Simulation summary

CuOZr6(121) (P-1) by r2SCAN+rVV10 => workfunction 3.9 eV
Pt2SiY(211) (Pnma) by r2SCAN => workfunction 4.1 eV
In6Li2Na(101) (Immm) by r2SCAN => workfunction 3.2 eV
tetragonal NbRu(101) by r2SCAN => workfunction 4.3 eV